Calculated properties

* interstitial W in amorphous Si4O5N2, charge q = +2, EF − E_VBM = Eg/2, mean of the per-cell minimum-energy sites: DD-PBE0 on r2SCAN geometries (remark: not checked against measurements; a learned potential made the glass) solution energy (against a free W atom) -2.07 eV
* wurtzite gallium(III) nitride (P6_3mc), iron substituting for gallium complexed with arsenic substituting for nitrogen (FeGa–AsN), charge 0, spin 5/2, about C3v symmetry, nucleus: Fe with 3 N at 1.95 Å and 1 As at 2.30 Å, part of the defect and with the most spin: HSE06 (remark: transition-metal guests' couplings missed their lab check; the orbital term is left out, and may be large) isotropic ⁵⁷Fe hyperfine coupling a -13.1 MHz, axial ⁵⁷Fe hyperfine coupling b (A∥ = a + 2b) -0.59 MHz
* Mo3Al (Pm-3n), zinc substituting for aluminum (ZnAl), element-rich limits at μi = μi(pure element) or where a vacancy formation energy reaches zero, other compounds neglected: PBEsol on r2SCAN geometries (remark: not checked against measurements) solution energy (Mo-rich, Zn from bulk Zn) -0.07 eV, solution energy (Al-rich, Zn from bulk Zn) 0.89 eV
* lanthanum-substituted tetragonal HfO2 (P42/nmc) with a cation doping level of 12.5%, a compensating vacancy concentration of 3.12% of O sites and sequential dopant filling of adjacent cation layers parallel to (010) of the ferroelectric phase, variable-cell relaxation to zero stress, Hf28La4O62 supercell: r²SCAN (remark: the same calculation in r2SCAN+rVV10 missed its lab check; the tetragonal cell is distorted, and is tetragonal only on average) mean static permittivity (at fixed strain) 30.2, lowest principal static permittivity (at fixed strain) 27.1, middle principal static permittivity (at fixed strain) 30.9, highest principal static permittivity (at fixed strain) 32.6
* reactant-side complex (gas-phase ligand exchange, SiBr4 + Al(C2H5)3 → SiBr3CH2CH3 + Al(C2H5)2Br), spin singlet: r2SCAN-D4//ωB97X-D3(BJ) (remark: not checked against measurements) enthalpy at 298 K relative to the separated reactants -21.1 kJ/mol
* near-interface Ga dangling bond (N3 backbonds) + SH, SiO2 on polar GaN, d = 0.6 Å into GaN, interface 1: Ga-polar GaN(0001)/SiO2: HISS (remark: one site in one model; shallow levels aren't counted; a lower structure may be missing; the passivant also bonds to other atoms; a nearby site is lower; a lower state of another sort isn't counted; its depth differs with its charge) stable charge with the Fermi level at the VBM of GaN 2 e, stable charge with the Fermi level at the CBM of GaN 0.00 e
* SiHCl3* dissociating to SiHCl2* + Cl* on Co/Si-terminated CoSi(100) at 1.3 iPr-amd/nm², 1.56 nm² cell, iPr-amd: N,N'-diisopropylacetamidinate: harmonic transition-state theory on rev-vdW-DF2 (remark: this method missed its lab check on clean surfaces' barriers; any barrier to entering the layer is left out; the saddle is mainly another motion than the bond's breaking) log10 of the reaction probability per collision from the gas (300 °C, if the layer doesn't block it) -0.8
* initially clean Ru(0001) after adsorption of 11.9 I atoms per nm², reaction I(g) → I(surface), 0.76 nm² surface cell: RPBE//r2SCAN+rVV10 (remark: r2SCAN+rVV10 missed its lab check; a rebuilt layer, which a real surface needn't reach) mean reaction energy (from zero up to this coverage) -1.50 eV